{"formula": "cinnabar-type CdTe", "case": "Ni_Cd center, 1/12 substitution", "xc": "optB88-vdW", "remark": "doubtful: the moment doesn't fit the electron count, so bands are partly filled on this k-mesh", "net μ_spin per cell [Bohr magnetons]": 1.889, "maximum spin magnetic moment on a single atom [Bohr magnetons]": 1.104}